{"formula": "In5Al3Sb8", "sg": "Cm", "case": "neutral In vacancy (site 4 of 5), 48-atom cell", "xc": "PBEsol", "remark": "doubtful", "total spin magnetic moment of the cell [Bohr magnetons]": 0.499, "max. atomic spin moment m_s [Bohr magnetons]": 0.043}
{"formula": "Cu4O3", "sg": "I41/amd, tetragonal", "case": "As_O (site 2 of 2), x_As = 8.33%", "xc": "HSE06", "remark": "doubtful", "total spin magnetic moment of the cell [Bohr magnetons]": 3, "max. atomic spin moment m_s [Bohr magnetons]": 0.686}
{"formula": "tetragonal LaVO4", "sg": "I41/amd", "case": "Ta substituting for La, 1 in 6", "xc": "LDA", "total spin magnetic moment of the cell [Bohr magnetons]": 1.925, "max. atomic spin moment m_s [Bohr magnetons]": 0.675}
{"formula": "Cd2OS", "sg": "P3m1, trigonal", "case": "neutral V_Cd (next to 1 O), cell size N_atoms = 36", "xc": "r²SCAN+D4", "remark": "doubtful", "total spin magnetic moment of the cell [Bohr magnetons]": 0.500, "max. atomic spin moment m_s [Bohr magnetons]": 0.123}
{"formula": "AgCNS", "sg": "Pnnm, orthorhombic", "case": "Sb_S, 1 out of 16", "xc": "r²SCAN", "remark": "doubtful: the cell isn't fully relaxed", "total spin magnetic moment of the cell [Bohr magnetons]": 1, "max. atomic spin moment m_s [Bohr magnetons]": 0.122}
{"formula": "MgSc6SnN8", "sg": "P-42m, tetragonal", "case": "Si_N (next to 1 Mg and 3 Sc), 1 out of 16", "xc": "r²SCAN", "total spin magnetic moment of the cell [Bohr magnetons]": 1, "max. atomic spin moment m_s [Bohr magnetons]": 0.303}
{"formula": "Sc3AlO6", "sg": "Cmc21, orthorhombic", "case": "N_O (site 2 of 4), 1 out of 24", "xc": "SOGGA11", "total spin magnetic moment of the cell [Bohr magnetons]": 1, "max. atomic spin moment m_s [Bohr magnetons]": 0.460}
{"formula": "ScVCr2O6", "sg": "R3, rhombohedral", "case": "neutral v_Sc, cell size N_atoms = 40", "xc": "r²SCAN", "total spin magnetic moment of the cell [Bohr magnetons]": 19, "max. atomic spin moment m_s [Bohr magnetons]": 2.558}